Simulation summary

Task: estimate the r2SCAN result for SiO2 [P41212] (α-cristobalite structure, in shear on (010) along [100], other stresses relaxed) (remark: past the first instability in r2SCAN).
Answer: smallest silicon–oxygen separation at maximum stress between atoms that were neighbours at zero strain 1.62 Å and length of the longest original Si–O bond at the stress maximum 1.65 Å